First-principles data

Within GLLB-SC, K2NiF4-type Ca2SiO4 (I4/mmm) is found to have an electron effective mass of 0.70 mₑ.

Within DFT-r2SCAN, Ge₄S₃SnTe₂ (R3m) ((0001) biaxial strain, ε = +2.4%) is found to have an electron effective mass of 0.28 mₑ.

anatase-type O₂Sn (at the lattice parameters of ZrO₂) was studied in DFT-PBEsol, where its electron effective mass equals 0.18 mₑ. When unstrained O2Sn (P42/mnm) is measured, the electron mass is 0.3 m_e (density-of-states).

C₄H₅IN₂O (P-1) (under 2 GPa) was studied in r²SCAN+D3(BJ) (remark: doubtful), where its electron effective mass equals 1.44 mₑ.

Fr3KBr4 (Cmmm) (+1.5% uniaxial strain along [010]) was studied in rSCAN, where its electron effective mass equals 0.36 mₑ.

Sr2Nb2O7 (Cmc21) (-2% uniaxial strain along [100]) was studied in DFT-r2SCAN, where its electron effective mass equals 1.22 mₑ.

Within DFT (LDA), CAtN (R3m) (remark: doubtful) is found to have an electron effective mass of 0.87 mₑ.

half-Heusler GePtTi (F-43m) ((110) biaxial strain, ε = +1.2%) was studied in DFT-HSE06 (remark: doubtful), where its electron effective mass equals 1.73 mₑ.

Within DFT-HSE06, Co₂GeNb₂Si (P-4m2) (+2.4% strain along the [001] axis, no transverse cell relaxation) (remark: doubtful) is found to have an electron effective mass of 1.35 mₑ.

KO₂Yb (R-3m) (at the lattice parameters of RbYbO₂) was studied in DFT-PBEsol, where its electron effective mass equals 0.41 mₑ.

C₃H₅NTe₂ (P-1) was studied in r²SCAN+rVV10, where its electron effective mass equals 1.12 mₑ.

C₂GeSi (P3m1) (under 2 GPa) was studied in DFT-PBEsol, where its electron effective mass equals 0.39 mₑ.

Within DFT-PBEsol, Mg8SSe7 (P3m1) (-4.5% biaxial strain in the (0001) plane) is found to have an electron effective mass of 0.20 mₑ.

Within DFT-r2SCAN, SZn (P6₃mc) (uniaxial strain ∥ [11-20]: +2.4%) is found to have an electron effective mass of 0.19 mₑ. Experiment gives unstrained SZn (hexagonal (C6v)) an electron mass of 0.28 m_e (single crystal).

Br₂Pb₃Te₂ (C2/m) was studied in MS1, where its electron effective mass equals 0.23 mₑ.

Within TM, Mo₂O₈Zr (P-3m1) (uniaxial strain ∥ [11-20]: +2%) (remark: doubtful: the cells may differ in a second way, such as a distortion that only some of them made, so their differences needn't come from the stated change) is found to have an electron effective mass of 1.00 mₑ.

OPb₂Se (P4/nmm) was studied in LAK (remark: doubtful), where its electron effective mass equals 0.26 mₑ.

Cd₅S₃Se₃Zn (P3m1) ((10-10) biaxial strain, ε = -2.25%) was studied in DFT-PBEsol, where its electron effective mass equals 0.09 mₑ.

Li₂SeTa₂Te₃ (P3m1) was studied in SCAN, where its electron effective mass equals 0.44 mₑ.

C₂Cl₄N₃P (Cmcm) (under 1 GPa) was studied in r²SCAN+D3(BJ) (remark: doubtful), where its electron effective mass equals 3.51 mₑ.

Within DFT-PBEsol, AlCsSe₂ (C2/c) is found to have an electron effective mass of 0.26 mₑ.

Within DFT-PBEsol, AlAs₃Ga₄Sb₂ (Imm2) (under 0.5 GPa) (remark: doubtful: the gap is so narrow that the bands may be inverted) is found to have an electron effective mass of 0.02 mₑ.

Mg2CdSn3O6 (Cm) (+2.25% shear strain between [100] and [010]) was studied in HSE06+D3, where its electron effective mass equals 0.29 mₑ.

Within HSE06+D3(BJ), C7H4NiO2S7 (C2/c) (at 1 GPa) is found to have an electron effective mass of 3.39 mₑ.